DFT results

1. orthorhombic Mn5Co6Al [#65]: r²SCAN average Bader volume of Mn 10.5 Å³, average Bader volume of Co 13.2 Å³, average Bader volume of Al 5.5 Å³
2. tetragonal ordered Rb0.2K0.8I [#139]: r2SCAN+rVV10 calculated band gap 4.53 eV
3. tetragonal TaVW6 [#123]: r²SCAN volume 15.8 Å³ per atom
4. tetragonal YAg6Al2 [#123]: r²SCAN absorption cross section per unit volume of a small sphere in water from 400 to 700 nm 31 μm²/μm³, absorption cross section per unit volume of a small sphere in water from 700 to 1350 nm 3.0 μm²/μm³
5. tetragonal CsV4Se8O24Cl [#79]: r2SCAN+U fully spin-polarised energy range at the top of the valence band 1.30 eV, CBM offset between the two spin channels 0.59 eV
6. orthorhombic CeZr2F11 [#72]: r2SCAN+U n(F 2p) per atom summed over filled states 5.5, occupied F 2p band center relative to the valence band maximum -5.65 eV
7. tetragonal Sr2CaZn3Sn4 [#115]: r²SCAN shortest Zn–Sn bond length 2.62 Å, shortest Ca–Sn bond length 2.99 Å, shortest Sr–Zn bond length 3.56 Å
8. trigonal CsTmMo2O8 [#164]: r2SCAN shifted to the HSE06 gap real part of the refractive index at 589 nm with the electric field perpendicular to c 1.79, RI at 589 nm (along c) 1.82
9. monoclinic Ba2Sn2S5 [#12]: r2SCAN+rVV10 ΔEf -1.33 eV/atom
10. RbBa2TeO6 [P21/c]: r²SCAN average Bader volume of Rb 23.0 Å³, average Bader volume of Ba 25.3 Å³, average Bader volume of Te 8.4 Å³, average Bader volume of O 16.0 Å³
11. tetragonal V2CoNiIr2Al2 [#115]: r²SCAN average imaginary part of the interband relative permittivity (800–2500 nm) 27
12. cubic V6InSb [#200]: r2SCAN + SOC magnetocrystalline anisotropy K 0.17 MJ/m³, magneto-crystalline anisotropy energy E_MCA 0.023 meV per magnetic atom
13. LaSiP [Cmcm]: r²SCAN average imaginary part of the interband relative permittivity (800–2500 nm) 4.6
14. orthorhombic LiPbInO4 [#74]: r²SCAN calculated band gap 1.67 eV
15. Cs2Pd3S4 [Fmmm]: r2SCAN+rVV10 average Bader volume of Cs 35.5 Å³, average Bader volume of Pd 18.9 Å³, average Bader volume of S 26.4 Å³
16. tetragonal Y2Sc2Ga2O [#139]: r²SCAN modulus of elasticity in shear 63.6 GPa, elastic modulus 153 GPa, Poisson's ratio 0.21, crystal density 4.95 g/cm3, bulk modulus 86.1 GPa, AU 0.21
17. HfCo7 [P4/mmm]: r²SCAN abs(m_spin) on Hf (SOC) 0.31 μB, total spin magnetization with SOC 10.44 μB per formula unit
18. tetragonal FeAu2 [#139]: r²SCAN ε2^inter(3 eV) 8.4, ε2^inter(5 eV) 6.7
19. monoclinic PbSe3 [#11]: r2SCAN+rVV10 n(Pb 6s) per atom summed over filled states 1.9, occupied Pb 6s band center relative to the valence band maximum -7.30 eV, n(Pb 6p) per atom summed over filled states 1.7, n(Se 4p) per atom summed over filled states 4.2, occupied Se 4p band center relative to the valence band maximum -3.05 eV
20. orthorhombic Co2Pt [#71]: r²SCAN crystal density 13.8 g/cm3
21. BaPdPtAl2 [P4/nmm]: r²SCAN modulus of elasticity in shear 18.1 GPa, elastic modulus 50.7 GPa, Poisson's ratio 0.40, crystal density 7.75 g/cm3, bulk modulus 83.4 GPa, AU 2.1
22. CoPt2 [Cmcm]: r²SCAN Co local moment 2.25 μB
23. Sc4SiCSb [Cmcm]: r²SCAN ρλ figure of merit along the worst transport axis 27.8 ×10⁻¹⁶ Ω m²
24. rhombohedral FeAgZn2 [#166]: r²SCAN reflectivity at 450 nm 51 %, reflectivity at 550 nm 64 %, reflectivity at 633 nm 66 %, reflectivity at 650 nm 66 %